We ran DFT-HSE06 on GeSiC(010) surface in Cm (6.6 Å slab) (remark: doubtful: it includes the strain energy of another functional's geometry) and found that its surface energy σ is 1.40 J/m².
We ran MACE-MPA-0 (machine-learned potential) on the (10-11) surface of Ta6NbCo6 in R-3m (8.4 Å film) and found that its surface energy σ is 2.71 J/m².
We ran WC on Ga$_4$V$_2$Sc(101) surface in I4/mmm (8.0 Å slab) (remark: doubtful: it includes the strain energy of another functional's geometry) and found that its surface energy σ is 1.71 J/m².
When the (001) surface of TaPd3 in Pmmn (14.5 Å film) is calculated with DFT-HSE06 (remark: doubtful: it includes the strain energy of another functional's geometry), the surface energy σ is 1.77 J/m².
We ran DFT-r2SCAN on MnTlSbI$_6$(11$\bar{2}$0) surface in P312 (7.5 Å slab) and found that its surface energy σ is 0.08 J/m².
When the (010) surface of CaMg3Zn in P21/m (8.5 Å film) is calculated with PET-MAD-S 1.6 (machine-learned potential), the surface energy σ is 0.80 J/m².
We ran DFT-HSE06 on RuAsTe(001) surface in P2$_1$/c (11.7 Å slab) (remark: doubtful: it includes the strain energy of another functional's geometry) and found that its surface energy σ is 1.22 J/m².
We ran DFT-PBEsol on NiMgO$_3$(001) surface in Pnma (7.3 Å slab) and found that its surface energy σ is 1.47 J/m².
We ran HISS on Cd$_2$SrGe$_2$(100) surface in I4/mmm (6.7 Å slab) (remark: doubtful: it includes the strain energy of another functional's geometry) and found that its surface energy σ is 0.78 J/m².
We ran DFT-PBEsol on Ag$_4$Au(110) surface in I4/m (9.1 Å slab) and found that its surface energy σ is 1.21 J/m².
When orthorhombic barium vanadium sulfide(010) surface (5.7 Å slab) is calculated with CHGNet 0.3.0 (machine-learned potential), the surface energy σ is 0.12 J/m².
We ran DFT (LDA) on Sc$_2$N(001) surface in I4$_1$/amd (11.8 Å slab) (remark: doubtful: it includes the strain energy of another functional's geometry) and found that its surface energy σ is 1.56 J/m².
We ran DFT-HSE06 on the (11-20) surface of VMoC in P3m1 (7.4 Å film) (remark: doubtful: it includes the strain energy of another functional's geometry) and found that its surface energy σ is 3.65 J/m².
We ran DFT (LDA) on the (100) surface of SrAgAl2Si in Imm2 (6.3 Å film) (remark: doubtful: it includes the strain energy of another functional's geometry) and found that its surface energy σ is 1.20 J/m².
We ran r2SCAN+D3(BJ)-ATM on indium phosphide(100) surface in P4$_2$/mnm (14.3 Å slab) and found that its surface energy σ is 0.56 J/m². In the lab, InP (F-43m) shows a surface energy of 0.86 J/m² (single crystal, (110) face, indentation bend fracture).
When ordered Hf$_{0.25}$Zr$_{0.5}$Ti$_{0.25}$N(010) surface in C2/m (7.9 Å slab) is calculated with r2SCAN+D3(BJ) (remark: doubtful: it includes the strain energy of another functional's geometry), the surface energy σ is 3.23 J/m².
When the (010) surface of MnFe3Co in Cm (7.9 Å film) is calculated with MACE-MPA-0 (machine-learned potential), the surface energy σ is 2.43 J/m².
When D1a Ni$_4$Mo(100) surface (11.3 Å slab) is calculated with DFT-r2SCAN, the surface energy σ is 3.04 J/m².
When Pd$_3$V(0001) surface in P6$_3$/mmc (8.8 Å slab) is calculated with DFT-HSE06 (remark: doubtful: it includes the strain energy of another functional's geometry), the surface energy σ is 1.20 J/m².
We ran PET-OMat-S (machine-learned potential) on TlNa$_2$PS$_4$(100) surface in I$\bar{4}$2m (10.6 Å slab) and found that its surface energy σ is 0.23 J/m².
We ran DFT-r2SCAN on NiTi$_2$P(001) surface in P2$_1$/m (12.9 Å slab) and found that its surface energy σ is 2.46 J/m².
We ran DFT-HSE06 on the (100) surface of BaRh2Zn2 in I4/mmm (6.7 Å film) (remark: doubtful: it includes the strain energy of another functional's geometry) and found that its surface energy σ is 1.05 J/m².
When the (110) surface of Y5Ag in P4/mmm (7.5 Å film) is calculated with HSEsol (remark: doubtful: it includes the strain energy of another functional's geometry), the surface energy σ is 0.99 J/m².
We ran EAM (force field) on the (100) surface of TaW6 in I4/mmm (4.8 Å film) and found that its surface energy σ is 2.88 J/m².
We ran DFT-r2SCAN on Zn$_2$HgS$_3$(11$\bar{2}$0) surface in R3m (7.8 Å slab) and found that its surface energy σ is 0.33 J/m².
We ran DFT-r2SCAN on RhCs$_4$O$_4$(010) surface in C2/m (13.2 Å slab) and found that its surface energy σ is 0.47 J/m².
We ran DFT-HSE06 on AlBN$_2$(010) surface in Pc (11.3 Å slab) and found that its surface energy σ is 2.35 J/m².
We ran GAM on indium antimonide(101) surface in P4$_2$/mnm (12.0 Å slab) (remark: doubtful: it includes the strain energy of another functional's geometry) and found that its surface energy σ is 0.29 J/m².
When PdYGe$_2$(010) surface in P2$_1$/m (8.5 Å slab) is calculated with DFT-r2SCAN, the surface energy σ is 0.92 J/m².
We ran vdW-DF-C09 on Al$_2$AuAgO$_4$(11$\bar{2}$0) surface in P$\bar{6}$m2 (5.8 Å slab) (remark: doubtful: it includes the strain energy of another functional's geometry) and found that its surface energy σ is 1.77 J/m².
When the (010) surface of AgSbSe in Pnma (6.4 Å film) is calculated with DFT (LDA) (remark: doubtful: it includes the strain energy of another functional's geometry), the surface energy σ is 0.34 J/m².
When Mn$_4$ScP$_2$(001) surface in P4$_2$/mnm (9.1 Å slab) is calculated with r2SCAN-L (remark: doubtful: it includes the strain energy of another functional's geometry), the surface energy σ is 2.62 J/m².